PBE gives B27 FeB a d_max from B to its first coordination shell of 1.792 Å.